- FeAs2O4 [P42/mbc]: r²SCAN+U shifted to the HSE06 gap direct absorption onset at α = 1 μm⁻¹ 3.33 eV, calculated optical absorption onset relative to E<sub>g</sub> 0.50 eV, direct absorption onset at α = 10 μm⁻¹ 4.54 eV, direct optical absorption coefficient α at λ = 589 nm 0.00 per μm, ideal PCE at 0.5 μm absorber thickness (direct transitions only) 3.3 %
- olivine-type beryllium aluminate: r²SCAN shifted to the HSE06 gap direct absorption onset at α = 1 μm⁻¹ 8.37 eV, calculated optical absorption onset relative to E<sub>g</sub> 0.04 eV, direct absorption onset at α = 10 μm⁻¹ 8.94 eV, direct optical absorption coefficient α at λ = 589 nm 0.00 per μm, ideal PCE at 0.5 μm absorber thickness (direct transitions only) 0.0 %
- glaserite-type K<sub>3</sub>TmV<sub>2</sub>O<sub>8</sub>: r²SCAN shifted to the HSE06 gap (remark: 4f levels left out) direct absorption onset at α = 1 μm⁻¹ 5.09 eV, calculated optical absorption onset relative to E<sub>g</sub> 0.11 eV, direct absorption onset at α = 10 μm⁻¹ 5.38 eV, direct optical absorption coefficient α at λ = 589 nm 0.00 per μm, ideal PCE at 0.5 μm absorber thickness (direct transitions only) 0.0 %
- Li<sub>5</sub>(PO<sub>4</sub>)F<sub>2</sub> [Amm2]: r²SCAN shifted to the HSE06 gap direct absorption onset at α = 1 μm⁻¹ 9.26 eV, calculated optical absorption onset relative to E<sub>g</sub> 0.98 eV, direct absorption onset at α = 10 μm⁻¹ 9.73 eV, direct optical absorption coefficient α at λ = 589 nm 0.00 per μm, ideal PCE at 0.5 μm absorber thickness (direct transitions only) 0.0 %
- FrTmO<sub>2</sub> [P6<sub>3</sub>/mmc]: r²SCAN shifted to the HSE06 gap (remark: 4f levels left out) direct absorption onset at α = 1 μm⁻¹ 4.31 eV, calculated optical absorption onset relative to E<sub>g</sub> 0.43 eV, direct absorption onset at α = 10 μm⁻¹ 5.47 eV, direct optical absorption coefficient α at λ = 589 nm 0.00 per μm, ideal PCE at 0.5 μm absorber thickness (direct transitions only) 0.0 %
- MgVTeO6 [P-31c]: r²SCAN shifted to the HSE06 gap direct absorption onset at α = 1 μm⁻¹ 2.90 eV, calculated optical absorption onset relative to E<sub>g</sub> 0.19 eV, direct absorption onset at α = 10 μm⁻¹ 2.94 eV, direct optical absorption coefficient α at λ = 589 nm 0.00 per μm, ideal PCE at 0.5 μm absorber thickness (direct transitions only) 4.8 %
- Tl<sub>2</sub>HfBr<sub>5</sub>Cl [I4mm]: r²SCAN+rVV10 shifted to the HSE06 gap direct absorption onset at α = 1 μm⁻¹ 4.23 eV, calculated optical absorption onset relative to E<sub>g</sub> 0.17 eV, direct absorption onset at α = 10 μm⁻¹ 4.53 eV, direct optical absorption coefficient α at λ = 589 nm 0.00 per μm, ideal PCE at 0.5 μm absorber thickness (direct transitions only) 0.0 %
- C30H40S2 [P-1]: r²SCAN+rVV10 shifted to the HSE06 gap direct absorption onset at α = 1 μm⁻¹ 3.65 eV, calculated optical absorption onset relative to E<sub>g</sub> 0.18 eV, direct absorption onset at α = 10 μm⁻¹ 3.65 eV, direct optical absorption coefficient α at λ = 589 nm 0.00 per μm, ideal PCE at 0.5 μm absorber thickness (direct transitions only) 0.7 %
- Dion–Jacobson layered perovskite CsBa<sub>2</sub>Nb<sub>3</sub>O<sub>10</sub>: r²SCAN shifted to the HSE06 gap direct absorption onset at α = 1 μm⁻¹ 3.77 eV, calculated optical absorption onset relative to E<sub>g</sub> 1.01 eV, direct absorption onset at α = 10 μm⁻¹ 4.28 eV, direct optical absorption coefficient α at λ = 589 nm 0.00 per μm, ideal PCE at 0.5 μm absorber thickness (direct transitions only) 0.2 %
- Rb<sub>3</sub>AsF<sub>6</sub> [R3]: r²SCAN shifted to the HSE06 gap direct absorption onset at α = 1 μm⁻¹ 6.46 eV, calculated optical absorption onset relative to E<sub>g</sub> 0.00 eV, direct absorption onset at α = 10 μm⁻¹ 6.50 eV, direct optical absorption coefficient α at λ = 589 nm 0.00 per μm, ideal PCE at 0.5 μm absorber thickness (direct transitions only) 0.0 %
- YIn<sub>4</sub>Br<sub>7</sub> [C2/m]: r²SCAN+rVV10 shifted to the HSE06 gap direct absorption onset at α = 1 μm⁻¹ 2.97 eV, calculated optical absorption onset relative to E<sub>g</sub> 0.37 eV, direct absorption onset at α = 10 μm⁻¹ 3.11 eV, direct optical absorption coefficient α at λ = 589 nm 0.00 per μm, ideal PCE at 0.5 μm absorber thickness (direct transitions only) 4.2 %
- C<sub>6</sub>H<sub>9</sub>N<sub>2</sub>O<sub>5</sub>P [Cc]: r²SCAN+rVV10 shifted to the HSE06 gap direct absorption onset at α = 1 μm⁻¹ 4.68 eV, calculated optical absorption onset relative to E<sub>g</sub> 0.13 eV, direct absorption onset at α = 10 μm⁻¹ 4.78 eV, direct optical absorption coefficient α at λ = 589 nm 0.00 per μm, ideal PCE at 0.5 μm absorber thickness (direct transitions only) 0.0 %